Cd2OSe in Pnma, (100) surface plane, d_slab = 15.0 Å | r2SCAN+D4 | conduction band minimum below the vacuum level 4.7 eV
LaCrOSe2 in C2/m, (010) surface plane, d_slab = 7.7 Å | DFT (PBEsol) | E_surf 1.0 J m⁻²